Simulation summary

CGe₃Si (Imm2); DFT-PBEsol; lowest zone-centre optic mode frequency (negative when imaginary) 64.18 1/cm
InGa3As4 (P-4m2); DFT-r2SCAN; lowest zone-centre optic mode frequency (negative when imaginary) 55.66 1/cm; κl,avg (300 K) 22.12 W m⁻¹ K⁻¹; lattice contribution to the thermal conductivity normal to the c axis at room temperature 24.10 W m⁻¹ K⁻¹; κL along the c axis at room temperature 18.17 W m⁻¹ K⁻¹; mean κ_lat of the monoisotopic crystal at room temperature 22.38 W m⁻¹ K⁻¹
CaB₂TiO₆ (R3̄c), on the lattice of CaB2HfO6; MACE-MPA-0 (machine-learned potential); lowest zone-centre optic mode frequency (negative when imaginary) 48.59 1/cm
ordered Al₀.₇₅In₀.₂₅As (P4̄3m), at 1.5 GPa; DFT-r2SCAN; lowest zone-centre optic mode frequency (negative when imaginary) 73.59 1/cm; mean clamped-ion dielectric constant 8.884; long-wavelength index of refraction (isotropic average) 2.981; double refraction (ne − no) 0.000
CaNi₃Al₂ (P6/mmm); DFT-HSE06; lowest zone-centre optic mode frequency (negative when imaginary) -30.00 1/cm
ordered AlAs₀.₅Sb₀.₅ (P4̄m2), +2.4% biaxial strain in the (001) plane; DFT-r2SCAN; lowest zone-centre optic mode frequency (negative when imaginary) 88.92 1/cm; κl,avg (300 K) 50.66 W m⁻¹ K⁻¹; lattice contribution to the thermal conductivity normal to the c axis at room temperature 54.54 W m⁻¹ K⁻¹; κL along the c axis at room temperature 42.90 W m⁻¹ K⁻¹; mean κ_lat of the monoisotopic crystal at room temperature 52.46 W m⁻¹ K⁻¹
BiInSb2S6 (Imm2); DFT-PBEsol; lowest zone-centre optic mode frequency (negative when imaginary) -103.6 1/cm
TiRuAl₂ (F4̄3m), at 4 GPa; PET-OMat-S (machine-learned potential); lowest zone-centre optic mode frequency (negative when imaginary) 189.9 1/cm; κl,avg (300 K) 12.34 W m⁻¹ K⁻¹; mean κ_lat of the monoisotopic crystal at room temperature 12.66 W m⁻¹ K⁻¹